Calculated properties

DFT (LDA) predicts that Br (space group Fmmm) (under 2 GPa) has a lowest Γ-point phonon frequency excluding acoustic modes (imaginary reported as negative) of -28.08 cm^-1.
rMS-RPBEl gives Lu6AlGaN2 (space group Fm-3m) (remark: doubtful: the cell isn't fully relaxed) an average DOS within approximately ±0.2 eV of the Fermi level of 0.381 states/eV per atom.
PBEsol+DMFT predicts that CaTiGa (space group P4/nmm) has a largest paramagnetic-state d-shell local moment at long times of 0.370 μ_B, a largest instantaneous d-shell magnetic moment of 1.699 μ_B and an effective mass enhancement of 1.276.
DFT (PBEsol) predicts that Sc4PSe3 (space group Pm-3m) ((111) in-plane biaxial strain of -2%) has a cell volume per atom of 18.8 Å3/atom.
optPBE-vdW gives Ag4Al (space group Immm) (on the lattice of Mg4Al) an average DOS within approximately ±0.2 eV of the Fermi level of 0.336 states/eV per atom.
PET-MAD-S 1.6 (machine-learned potential) gives Li2CdSiSe4 (space group I-4) a heat of formation of -0.97 eV atom⁻¹.
DFT (LDA) gives ZnPbP2 (space group I-42d) ((001) in-plane biaxial strain of +1%) (remark: without LO-TO splitting) a top zone-centre optical mode of 345 cm^-1.
DFT (PBEsol) predicts that LuTaS4 (space group C2/c) (+0.5% uniaxial strain along [001]) has a lowest Γ-point phonon frequency excluding acoustic modes (imaginary reported as negative) of 69.62 cm^-1.
DFT (PBEsol) predicts that AgAlO2 (space group Pna21) (+3.6% shear strain between [001] and [010]) (remark: doubtful) has a mean electronic dielectric constant ε∞ of 4.516 and a static refractive index n(0) averaged over directions of 2.125.
hybrid DFT (HSE06) gives NiSi (space group I41/amd) an average DOS within approximately ±0.2 eV of the Fermi level of 0.344 states/eV per atom and an average band velocity magnitude at EF of 5.339 10⁵ m/s.
DFT (PBEsol) predicts that In2Al5As4P3 (space group R3m) has a S-wave velocity of the polycrystalline material of 3.114 km/s and a Debye characteristic temperature from elastic data of 362.2 K.
r2SCAN+D3(BJ) gives AuBr3 (space group P-1) a lowest Γ-point phonon frequency excluding acoustic modes (imaginary reported as negative) of 35.38 cm^-1.